First-principles data

monoclinic InAl5N6 (#6); DFT-PBE; density: 4.032 g/cm³; mean distance to the nearest neighbour: 1.916 Å; lattice constant a: 5.523 Å; lattice constant b: 3.181 Å; lattice constant c: 7.822 Å; β of the conventional cell: 90.11 °
MgZn3Te4 (P-43m); DFT-PBE; density: 4.936 g/cm³; mean distance to the nearest neighbour: 2.702 Å; lattice constant a: 6.265 Å; mean distance from Zn to its 4 nearest neighbours: 2.690 Å; mean distance from Mg to its 4 nearest neighbours: 2.785 Å
cubic Sn4GeC3 (#215); DFT-PBEsol; density: 6.499 g/cm³; mean distance to the nearest neighbour: 2.272 Å; lattice constant a: 5.303 Å; mean distance from C to its 4 nearest neighbours: 2.243 Å; mean distance from Ge to its 4 nearest neighbours: 2.474 Å
triclinic SnSiGe2O8 (#2); DFT-r2SCAN; density: 6.061 g/cm³; mean distance to the nearest neighbour: 1.841 Å; lattice constant a: 4.461 Å; lattice constant b: 5.293 Å; lattice constant c: 5.295 Å; mean distance from Ge to its 6 nearest neighbours: 1.901 Å
monoclinic YLuTa2O8 (#3); DFT-PBE; density: 8.364 g/cm³; mean distance to the nearest neighbour: 1.986 Å; lattice constant a: 5.100 Å; lattice constant c: 5.283 Å; β of the conventional cell: 95.64 °; mean distance from Lu to its 8 nearest neighbours: 2.382 Å
cubic AlB3P4 (#215); DFT-PBE; density: 2.730 g/cm³; mean distance to the nearest neighbour: 2.063 Å; lattice constant a: 4.813 Å; mean distance from B to its 4 nearest neighbours: 2.038 Å; mean distance from Al to its 4 nearest neighbours: 2.238 Å
monoclinic Hf2Sn2S3Te5 (#6); r2SCAN+D3(BJ); density: 6.277 g/cm³; mean distance to the nearest neighbour: 2.677 Å; lattice constant a: 6.920 Å; lattice constant b: 3.823 Å; lattice constant c: 13.29 Å; β of the conventional cell: 90.50 °
monoclinic ordered Ge0.125Si0.875 (#6); DFT-PBE; density: 2.675 g/cm³; mean distance to the nearest neighbour: 2.376 Å; lattice constant a: 7.789 Å; lattice constant b: 3.895 Å; lattice constant c: 11.68 Å; β of the conventional cell: 109.5 °
rhombohedral NaLiTaNbS6 (#146); DFT-PBEsol; density: 3.993 g/cm³; mean distance to the nearest neighbour: 2.405 Å; lattice constant a: 6.295 Å; lattice constant c: 18.04 Å; mean distance from Li to its 6 nearest neighbours: 2.623 Å; mean distance from Na to its 6 nearest neighbours: 2.813 Å
orthorhombic CrGe2SeS2 (#71); DFT-r2SCAN; density: 4.888 g/cm³; mean distance to the nearest neighbour: 2.633 Å; lattice constant a: 3.797 Å; lattice constant b: 5.365 Å; lattice constant c: 11.35 Å; mean distance from Se to its 6 nearest neighbours: 2.714 Å
orthorhombic Pb4TeS2Se (#47); DFT-r2SCAN; density: 7.717 g/cm³; mean distance to the nearest neighbour: 3.057 Å; lattice constant a: 4.369 Å; lattice constant b: 6.196 Å; lattice constant c: 8.740 Å; mean distance from S to its 6 nearest neighbours: 3.093 Å
monoclinic HfAl4NbC6 (#12); DFT-PBE; density: 5.878 g/cm³; mean distance to the nearest neighbour: 2.154 Å; lattice constant a: 5.475 Å; lattice constant b: 9.064 Å; lattice constant c: 5.477 Å; β of the conventional cell: 110.2 °
trigonal Cs2LiGaH6 (#164); DFT-PBEsol; density: 3.776 g/cm³; mean distance to the nearest neighbour: 2.051 Å; lattice constant a: 6.045 Å; lattice constant c: 4.844 Å; mean distance from H to its 2 nearest neighbours: 1.873 Å
orthorhombic RhCuAg2 (#65); DFT-PBEsol; density: 10.90 g/cm³; mean distance to the nearest neighbour: 2.709 Å; lattice constant a: 5.472 Å; lattice constant b: 7.857 Å; lattice constant c: 2.709 Å; mean distance from Cu to its 12 nearest neighbours: 2.741 Å
orthorhombic Li4Ca4SbPAs2 (#42); DFT-PBE; density: 3.013 g/cm³; mean distance to the nearest neighbour: 2.701 Å; lattice constant a: 8.291 Å; lattice constant b: 8.669 Å; lattice constant c: 15.05 Å; mean distance from P to its 3 nearest neighbours: 2.406 Å
orthorhombic ordered Ge0.5Si0.5O2 (#20); DFT-PBEsol; density: 3.114 g/cm³; mean distance to the nearest neighbour: 1.649 Å; lattice constant a: 7.076 Å; lattice constant b: 7.080 Å; lattice constant c: 7.013 Å; mean distance from Ge to its 4 nearest neighbours: 1.742 Å